Computed values

r2SCAN+rVV10 predicts that Si3Ge(112) [diamond structure (110)] grown on AlGaAs2(112) [zincblende (110)] has a W_sep of 2.35 J m-2, a minimum film–substrate interatomic distance of 2.39 Å and an interface dipole of 0.28 eV.
r2SCAN+rVV10 predicts that SnSb2Te4(0001) grown on Ca2Ge(100) has a W_sep of 1.27 J m-2, a shortest distance across the interface of 2.69 Å and an interface dipole of 2.15 eV.
r2SCAN+rVV10 predicts that YB12(110) grown on InGaSb2(100) [zincblende (110)] (remark: this method failed a lab check: work of separation) has a W_sep of 1.55 J m-2.
r2SCAN+rVV10 predicts that TiO2(100) [P42/mnm] grown on RbCl(100) has a W_sep of 0.31 J m-2, a shortest distance across the interface of 2.79 Å and an interface dipole of 0.86 eV.
r2SCAN+rVV10 gives BaTe3(001) grown on PbZrO3(001) a W_sep of 0.44 J m-2, a shortest distance across the interface of 2.62 Å and an interface dipole of 0.54 eV.
r2SCAN+rVV10 predicts that the interface between Cr(110) and Nb-terminated NbB2(0001) (remark: this method failed its lab check) has a W_sep of 4.59 J m-2 and an adhesion work (no more than twice the surface energy of the metal) of 4.59 J m-2.
r2SCAN+rVV10 predicts that P6/mmm LaCu2(10-11) on Fm-3m Ir2P(100) has a W_sep of 3.98 J m-2, a shortest distance across the interface of 2.45 Å and a Φ(LaCu2) − Φ(Ir2P) of -2.22 eV.
r2SCAN+rVV10 gives the interface between Ru(0001) and MoO3(100) (remark: this method failed a lab check: a work of adhesion's change between two substrates) a W_sep of 1.31 J m-2, an adhesion work (no more than twice the surface energy of the metal) of 1.31 J m-2 and a Young contact angle θ_Y of 126 deg.
r2SCAN+rVV10 predicts that cubic ZrO2(111) grown on Rb2SnCl6(111) has a W_sep of 0.35 J m-2, a shortest distance across the interface of 3.28 Å and an interface dipole of 0.73 eV.
r2SCAN+rVV10 predicts that LaMg(111) grown on PtSe2(0001) has a W_sep of 3.38 J m-2, a shortest distance across the interface of 2.52 Å and a Φ(LaMg) − Φ(PtSe2) of -1.53 eV.
r2SCAN+rVV10 gives GeS(100) grown on CaMg2N2(10-11) a W_sep of 0.90 J m-2, a shortest distance across the interface of 1.88 Å and an interface dipole of 1.66 eV.
r2SCAN+rVV10 gives Hf2Si(211) grown on Tm(0001) a W_sep of 2.98 J m-2, a shortest distance across the interface of 2.74 Å and a Φ(Hf2Si) − Φ(Tm) of 0.79 eV.
r2SCAN+rVV10 predicts that P42/mnm CoGa3(001) on F-43m CdS(110) (remark: this method failed a lab check: work of separation) has a W_sep of 1.21 J m-2.
r2SCAN+rVV10 gives ScNi2(110) grown on KAs(001) (remark: this method failed a lab check: work of separation) a W_sep of 2.10 J m-2.
r2SCAN+rVV10 gives Y2O3(110) grown on PbS(110) a W_sep of 0.81 J m-2, a shortest distance across the interface of 2.25 Å and an interface dipole of -1.03 eV.
r2SCAN+rVV10 gives the interface between Tl(0001) and WO3(010) (remark: this method failed its lab check) a W_sep of 0.61 J m-2, an adhesion work (no more than twice the surface energy of the metal) of 0.61 J m-2 and a Young contact angle θ_Y of 72 deg.
r2SCAN+rVV10 predicts that TaNi2(110) grown on HfGeTe4(010) (remark: this method failed a lab check: work of separation) has a W_sep of 1.80 J m-2.
r2SCAN+rVV10 gives Ag(111) grown on Sr2Sn(100) (remark: this method failed a lab check: work of separation) a W_sep of 1.04 J m-2.
r2SCAN+rVV10 gives P-4m2 AlInAs2(100) [zincblende (110)] on Pca21 ZrO2(110) a W_sep of 1.24 J m-2, a shortest distance across the interface of 1.78 Å and an interface dipole of 1.94 eV.
r2SCAN+rVV10 predicts that RbLaSe2(10-11) grown on BaMg2Sb2(0001) has a W_sep of 0.51 J m-2, a shortest distance across the interface of 2.58 Å and an interface dipole of -0.94 eV.
r2SCAN+rVV10 predicts that the interface between CuAu(101) and WO3(010) (remark: this method failed a lab check: a work of adhesion's change between two substrates) has a W_sep of 0.65 J m-2, an adhesion work (no more than twice the surface energy of the metal) of 0.65 J m-2 and a Young contact angle θ_Y of 123 deg.
r2SCAN+rVV10 predicts that TiAl3(001) grown on PtSb(10-10) has a W_sep of 2.59 J m-2, a shortest distance across the interface of 2.45 Å and a Φ(TiAl3) − Φ(PtSb) of -0.36 eV.
r2SCAN+rVV10 predicts that SrSn(010) grown on Sr2TiO4(110) (remark: this method failed a lab check: work of separation) has a W_sep of 0.88 J m-2.
r2SCAN+rVV10 gives Ba3As14(010) grown on SnO2(110) a W_sep of 1.17 J m-2, a shortest distance across the interface of 2.46 Å and an interface dipole of -1.35 eV.
r2SCAN+rVV10 gives As2Te3(001) grown on RbSmO2(0001) a W_sep of 0.32 J m-2, a shortest distance across the interface of 3.44 Å and an interface dipole of 2.84 eV.
r2SCAN+rVV10 gives Amm2 BaTiO3(010) on I4/mmm Bi2O2Se(103) a W_sep of 1.18 J m-2, a shortest distance across the interface of 1.85 Å and an interface dipole of -0.15 eV.
r2SCAN+rVV10 predicts that Pb(001) on NbC(110) (rock salt structure) has a W_sep of 2.02 J m-2, an adhesion work (no more than twice the surface energy of the metal) of 0.93 J m-2, a Young contact angle θ_Y of 0 deg and an interfacial separation of 2.17 Å.
r2SCAN+rVV10 gives HfSiO4(101) grown on AlInP2(112) [zincblende (110)] a W_sep of 0.81 J m-2, a shortest distance across the interface of 1.85 Å and an interface dipole of -1.12 eV.
r2SCAN+rVV10 gives PrMg(100) grown on ZnGa2Te4(100) (remark: this method failed a lab check: work of separation) a W_sep of 2.29 J m-2.
r2SCAN+rVV10 predicts that the interface between Cu3Au(111) and IrO2(110) has a W_sep of 2.08 J m-2, an adhesion work (no more than twice the surface energy of the metal) of 2.08 J m-2, a Young contact angle θ_Y of 74 deg and an interfacial separation of 1.50 Å.
r2SCAN+rVV10 predicts that SiSe2(010) grown on rhombohedral BaTiO3(11-20) has a W_sep of 0.27 J m-2, a shortest distance across the interface of 2.78 Å and an interface dipole of -0.22 eV.
r2SCAN+rVV10 predicts that Rb3AuO(110) grown on CdTe(110) has a W_sep of 0.22 J m-2, a shortest distance across the interface of 3.47 Å and an interface dipole of -2.20 eV.